{"formula": "Si(111), with one F on each top Si atom", "case": "etch step (*Si)3SiF + CF2(g) → (*Si)2SiF-CF2-*Si (CF2 inserting into the Si-Si back bond), 1.15 nm² cell", "xc": "transition-state theory on ωB97M-V//r2SCAN+rVV10 with a CCSD(T) cluster correction", "remark": "r2SCAN+rVV10 missed its lab check on barriers", "log10 of the gas-surface reaction rate per open site in s⁻¹ at 1 Torr and 25 °C, gas phase as the initial state": -6.7, "log10 of the gas-surface reaction rate per open site in s⁻¹ at 1 Torr and 250 °C, gas phase as the initial state": -3.4, "log10 of the gas-surface reaction rate per open site in s⁻¹ at 1 Torr and 600 °C, gas phase as the initial state": -1.4, "log10 of the rate coefficient in s⁻¹ for crossing the activation barrier from the adsorbed state, 25 °C": 2.4}
{"formula": "amorphous SiO2 with 4.1 OH per nm²", "case": "reaction O-H* + InMe3 → O-InMe2* + CH4 (first ligand exchange), 1.45 nm² cell", "xc": "transition-state theory on HSE06-D3(BJ)//r2SCAN+rVV10 with a CCSD(T) cluster correction", "remark": "r2SCAN+rVV10 missed its lab check on barriers; one patch of a glass that a learned potential made", "common logarithm of the reaction rate in s⁻¹ per open site under 1 Torr of reactant gas at 400 °C": 4.0, "log10(kf/s⁻¹) at 100 °C starting from the adsorbed pre-reaction complex": 9.4, "log10(kf/s⁻¹) at 200 °C starting from the adsorbed pre-reaction complex": 10.1, "log10(kf/s⁻¹) at 300 °C starting from the adsorbed pre-reaction complex": 10.5, "log10(kf/s⁻¹) at 400 °C starting from the adsorbed pre-reaction complex": 10.9}
{"formula": "clean 2×1-reconstructed Si(001) with two top layers of Ge", "case": "reaction SiHCl3(g) → SiHCl2* + Cl* (dissociative adsorption; the two halves go to the two atoms of one dimer) at whichever two nearby dimer atoms give the lowest path (bare Ge and bare Ge), cell cross-section 2.36 nm² parallel to the surface", "xc": "transition-state theory on HSE06-D3(BJ)//r2SCAN+rVV10", "remark": "r2SCAN+rVV10 missed its lab check on barriers", "common logarithm of the barrier-crossing frequency per free site, in s⁻¹, from the gas at 1 Torr and 400 °C": 1.4, "common logarithm of the barrier-crossing frequency per free site, in s⁻¹, from the gas at 1 Torr and 600 °C": 1.3, "common logarithm of the barrier-crossing frequency per free site, in s⁻¹, from the gas at 1 Torr and 800 °C": 1.3, "common logarithm of the barrier-crossing frequency per free site, in s⁻¹, from the gas at 1 Torr and 1000 °C": 1.4, "lg(k/s⁻¹), adsorbed state → TS, at 400 °C": 8.7, "lg(k/s⁻¹), adsorbed state → TS, at 600 °C": 9.3}
{"formula": "Cl-covered Ge(001)-2×1", "case": "reaction GeH4(g) + Cl* → H* + GeH3Cl(g) (exchange with a surface group; the two bonds swap partners) at a surface Ge atom, 2.56 nm² cell", "xc": "transition-state theory on HSE06-D3(BJ)//r2SCAN+rVV10", "remark": "not checked against measurements", "common logarithm of the barrier-crossing frequency per free site, in s⁻¹, from the gas at 1 Torr and 300 °C": -6.6, "common logarithm of the barrier-crossing frequency per free site, in s⁻¹, from the gas at 1 Torr and 400 °C": -5.1, "common logarithm of the barrier-crossing frequency per free site, in s⁻¹, from the gas at 1 Torr and 500 °C": -4.0, "lg(k/s⁻¹), adsorbed state → TS, at 300 °C": 1.2}
{"formula": "YF3 (010)", "case": "ligand transfer F* + Hhfac → hfac* + HF, which hands hfac to a top Y atom (originally bonded to 8 F), simulation cell with a 1.66 nm² cross-section parallel to the surface", "xc": "transition-state theory on HSE06-D3(BJ)//r2SCAN+rVV10", "remark": "r2SCAN+rVV10 missed its lab check on barriers; the products lie above the transition state", "log10 of the gas-surface reaction rate per open site in s⁻¹ at 1 Torr and 150 °C, gas phase as the initial state": 3.7, "log10 of the gas-surface reaction rate per open site in s⁻¹ at 1 Torr and 250 °C, gas phase as the initial state": 2.9, "log10 of the gas-surface reaction rate per open site in s⁻¹ at 1 Torr and 350 °C, gas phase as the initial state": 2.4, "log10 of the rate coefficient in s⁻¹ for crossing the activation barrier from the adsorbed state, 150 °C": 6.2, "log10 of the rate coefficient in s⁻¹ for crossing the activation barrier from the adsorbed state, 250 °C": 7.6, "log10 of the rate coefficient in s⁻¹ for crossing the activation barrier from the adsorbed state, 350 °C": 8.5}
{"formula": "NH2/NH-terminated β-Si3N4(0001) (6.0 NH2/nm², 6.0 NH/nm²)", "case": "etch step (*N)2(*NH)Si(OH) + HF(g) → (*N)2(*NH)SiF + H2O(g) (HF replacing OH), computational cell spanning 1.50 nm² in the surface plane", "xc": "transition-state theory on HSE06-D3(BJ)//r2SCAN+rVV10 with a CCSD(T) cluster correction", "remark": "r2SCAN+rVV10 missed its lab check on barriers", "log10 of the elementary-step rate per free surface site in s⁻¹ from the gas at p = 1 Torr and T = 250 °C": -9.3, "log10 of the elementary-step rate per free surface site in s⁻¹ from the gas at p = 1 Torr and T = 600 °C": -4.6, "log₁₀[k(25 °C)/s⁻¹] for reaction from the adsorbed complex": -18.1, "log₁₀[k(250 °C)/s⁻¹] for reaction from the adsorbed complex": -5.2, "log₁₀[k(600 °C)/s⁻¹] for reaction from the adsorbed complex": 1.7}